{"compound": "Cs2Sc2Bi2S", "space_group": "I4/mmm", "method": "r2SCAN+rVV10", "mean atomic volume [Å³/atom]": 34}
{"compound": "Ta5Ir4Au", "space_group": "P4/mmm", "method": "r2SCAN meta-GGA", "N(E_F) [per eV per atom]": 0.72}
{"compound": "Rb3ScSb2Te6", "space_group": "C2/m", "method": "r2SCAN+rVV10", "formation enthalpy [eV atom⁻¹]": -0.9}
{"compound": "C3H6N8", "space_group": "P-1", "method": "r2SCAN+rVV10", "electron occupation of the 2p subshell per carbon atom": 1.8, "band center ε_2p − E_VBM of occupied C states [eV]": -6.67, "electron occupation of the 1s subshell per hydrogen atom": 0.5, "band center ε_1s − E_VBM of occupied H states [eV]": -8.09, "electron occupation of the 2p subshell per nitrogen atom": 3.6, "band center ε_2p − E_VBM of occupied N states [eV]": -5.46}
{"compound": "CuF2", "space_group": "C2/m", "method": "r2SCAN+U", "E_hull [meV per atom]": 26, "density [g cm⁻³]": 4.91, "experimental value": "CuF2 (P21/c): density = 4.85 g/cm³"}
{"compound": "Yb2SI2", "space_group": "R-3m", "method": "r2SCAN+rVV10 shifted to the HSE06 gap", "long-wavelength index of refraction": 2.65, "electronic part of the relative permittivity (ε_el)": 7.01, "n(589 nm)": 2.74, "long-wavelength refractive-index anisotropy": 0.471, "double refraction for 589 nm light": 0.117, "direct absorption onset at α = 1 μm⁻¹ [eV]": 1.92}
{"compound": "CoIn", "space_group": "P6/mmm", "method": "r2SCAN meta-GGA", "Fermi-level DOS projected onto Co 3d orbitals (per eV per Co atom)": 0.69, "Fermi-level DOS projected onto In 5s orbitals (per eV per In atom)": 0.025, "Fermi-level DOS projected onto In 5p orbitals (per eV per In atom)": 0.30}
{"compound": "KAg2YBr6", "space_group": "R3", "method": "r2SCAN+rVV10", "potassium electric field gradient (V_zz) [×10²¹ V/m²]": 0.57, "EFG asymmetry parameter η at the K site": 0.00, "absolute value of eQV_zz/h at the potassium nucleus [MHz]": 0.830, "highest ν_NQR(K) [MHz]": 0.415, "yttrium electric field gradient (V_zz) [×10²¹ V/m²]": -0.152, "EFG asymmetry parameter η at the Y site": 0.00}
{"compound": "La5Cu5O13", "space_group": "P4/m", "method": "r2SCAN meta-GGA", "max. atomic-sphere spin moment m_s [μB]": 0.63}
{"compound": "LaRhPdAs2", "space_group": "P4/nmm", "method": "r2SCAN meta-GGA", "d_NN(Rh–As) [angstrom]": 2.45, "d_NN(Pd–As) [angstrom]": 2.60, "d_NN(La–As) [angstrom]": 3.29}
{"compound": "Ca2MnSbO6", "space_group": "P21/m", "method": "HSE06 hybrid DFT", "calculated E_gap [eV]": 2.3}
{"compound": "CaNi2P2", "space_group": "I4/mmm", "method": "r2SCAN meta-GGA", "B_0 [GPa]": 125}